First-principles data

* chlorinated monoclinic HfO2(-111) surface with 2.3 terminal and 6.9 bridging Cl atoms per nm², MoO2Cl2 adsorbed, 1.31 nm² slab cell, gas phase at 10 Pa: transition-state theory on ωB97M-V//r2SCAN+rVV10 (remark: not checked against measurements; includes the strain of a crowded layer) log10(θ) at adsorption-desorption equilibrium for the intact molecule, 250 °C, reactions ignored -8.4